DFT results

CrW₃O₁₂ in P4/mmm; PBEsol; density 6.198 g/cm³; mean distance to the nearest neighbour 1.865 Å; lattice constant a 7.515 Å; lattice constant c 3.774 Å; mean distance from the Cr site to its 6 nearest neighbours 1.848 Å